Simulation summary

Calculations on the reaction Ru(C6H6)(tmm)* → Ru(cyclo[CCHCHCHCHCH])(tmm)* + H* on Ru(0001) (tmm: trimethylenemethane) with harmonic transition-state theory on RPBE//rev-vdW-DF2 (remark: the reactant is unbound in this method, so this means little) yield a base-10 logarithm of the forward reaction rate constant in s⁻¹ at 200 °C of 6.0, a base-10 logarithm of the forward reaction rate constant in s⁻¹ at 300 °C of 7.2 and a base-10 logarithm of the forward reaction rate constant in s⁻¹ at 400 °C of 8.0.